We ran HSE06 on r2SCAN geometries on a Ga atom (bonded to 4 O at 1.79 to 1.95 Å) in a-GaZnO (Ga:Zn = 5:1) (pristine structure from quench run 3) (remark: such values missed their lab check; a learned potential made the glass) and found that its quadrupole coupling C_Q of ⁷¹Ga is 24.1 MHz.
We ran HSE06 on r2SCAN geometries on a Ga atom (bonded to 5 O; 2.45 Å from the defect) at interstitial H (charge -1; as a hydroxyl; nearest metals Ga at 2.4 Å, Ga at 2.5 Å, In at 2.5 Å, Ga at 3.3 Å and Ga at 3.5 Å) in amorphous indium gallium zinc oxide with an atomic ratio of In:Ga:Zn = 1:4:1 (remark: such values missed their lab check; a learned potential made the glass; the structure isn't a minimum in HSE06; metals trap two of the electrons, and in HSE06 such forms are almost never as stable as charge +1; includes a lasting rearrangement of the glass) and found that its quadrupole coupling C_Q of ⁷¹Ga is 17.0 MHz.